crystal	symmetry	case	observed	functional	remark	result
Cu3SI	Pnma, orthorhombic	-	-	r2SCAN+rVV10	-	bulk modulus 61 GPa
CuSbSe	Pnma, orthorhombic	-	-	r2SCANh	-	net magnetic moment μ 0.00 μB per atom
Sc2InTe4	Cmcm, orthorhombic	-	-	r2SCAN+rVV10	-	calculated density 5.79 g/cm3; energy above the convex hull of competing phases 85 meV/atom; energy of cohesion 4.08 eV per atom; DOS at the Fermi level 0.18 per eV per atom
BeCdSi2P4	I-4	(100) surface	-	r²SCAN	-	E_vac − E_VBM 5.27 eV
PdSn7W8O32	C2, monoclinic	-	-	r²SCAN	-	net magnetic moment μ 0.00 μB per atom
NiAs-type beryllium selenide	-	-	BeSe (F-43m): band gap = 4.2 eV	HSEsol	-	theoretical bandgap energy 1.05 eV
Nd7DySe8	Fm-3m	(100) surface	-	r²SCAN	-	adsorption energy of the undissociated H2 molecule with the r²SCAN meta-GGA -0.15 eV
YSc7Cr8Te8O48	P-1, triclinic	-	-	r2SCAN+U	-	net magnetic moment μ 0.00 μB per atom
TlBiTe2	R-3m	-	-	the study of doping limits (r2SCAN, against HSE06's band edges)	-	n-type doping limit below the conduction band minimum -0.08 eV; p-type doping limit relative to the valence band maximum -0.14 eV; max(n-type doping limit below CBM, p-type doping limit above VBM) -0.08 eV
Hf2TaC3	Pnma, orthorhombic	F_i defect	-	r²SCAN	with one C atom pushed out of its site	partial atomic volume of a single added F atom 14.4 Å^3
Cs6K7	P63/mmc	(11-20) surface	-	r2SCAN+rVV10	-	work function φ 2.12 eV
Hf2ZrN	C2/c	(310) surface, slab: large	-	r²SCAN	-	E_ads(F) from r2SCAN -3.407 eV
malayaite (CaSnSiO5)	-	-	density = 4.3 g/cm³ (malayaite)	r²SCAN	-	calculated density 4.52 g/cm3; energy above the convex hull of competing phases -3 meV/atom; energy of cohesion 5.75 eV per atom
L10 MnPd	-	(101)-oriented surface	-	r²SCAN	-	adsorption energy of CO calculated with the r²SCAN functional -1.167 eV
PdGe64	R-3m	interstitial N	-	the study of a defect (r2SCAN, against HSE06's band edges)	-	defect formation energy for a midgap Fermi level, minimized over the allowed atomic chemical potentials 3.05 eV; ΔE_f of the interstitial (E_F at mid-gap, μ of the pure element) 2.02 eV
Ti3Nb2	I4/mmm, tetragonal	-	-	optB86b-vdW	-	ΔE_f 0.07 eV per atom